- CuPt-ordered AlGaAs2: PET-OMAD-S+D3(BJ) (machine-learned potential) modulus of rigidity (Hill average) 36.98 GPa, Young's modulus (Voigt–Reuss–Hill average) 94.45 GPa, ν_VRH 0.277, estimated Vickers hardness (empirical correlation) 5.584 GPa, polycrystalline longitudinal sound velocity 5.093 km/s, vt (polycrystal) 2.829 km/s
- InGaAs2 (P3m1): B3LYP (remark: doubtful: the run may have ended in a false, metastable or unconverged electronic or spin state) theoretical lowest direct band-gap energy E_dir 0.559 eV [expt.: Ga0.5In0.5As (alloy, F-43m): band gap = 0.75 eV]